DFT results

Task: estimate the rSCAN result for Y4ZnGe3 [P4/mmm].
Answer: calculated bandgap energy 0.00 eV

Q: What does HSE06 give for BaIr2BAs [I4mm]?
A: The calculated bandgap energy is 0.00 eV.

Q: What does WC give for La2BiO2 [I4/mmm] (+0.8% biaxial strain in the (001) plane)?
A: The calculated bandgap energy is 0.00 eV.

Task: estimate the LAK result for TaW3Mo4 [Pmmm] (+1.5% (100) biaxial strain, out-of-plane dimension fixed).
Answer: calculated bandgap energy 0.00 eV

Task: estimate the N12-SX result for Hg3PbS4 [P-43m].
Answer: calculated bandgap energy 1.26 eV

Q: What does HSE06 give for ZrPdP [P-62m]?
A: The calculated bandgap energy is 0.00 eV.

Task: estimate the SOGGA11 result for MgTiPtCu [F-43m].
Answer: calculated bandgap energy 0.00 eV

Q: What does HSE06 give for LiTiTe2 [P-3m1] (in the unit cell of LiScTe2) (remark: doubtful)?
A: The calculated bandgap energy is 1.25 eV.